Q: What does PET-OMat-S (machine-learned potential) give for ZrSnPt2S8 in #12?
A: The volume is 22.3 Å³/atom.

Q: What does TASK give for GaPO4 (gallium(III) phosphate) in #180 (remark: doubtful)?
A: The hole mass (harmonic mean over directions) is 3.522 m_e.

Q: What does HSE give for Mg2SnS4 in #164?
A: The theoretical smallest direct gap is 2.826 eV and the hole mass (harmonic mean over directions) is 0.683 m_e.
Experimentally, Mg2SnS4 (orthorhombic, Pnma) has a band gap of 2.05 eV (approximate).

Task: estimate the GGA-PBEsol result for Hf2IrPdSi2 in #14.
Answer: density of states within about 0.4 eV of the Fermi level 0.455 states/eV per atom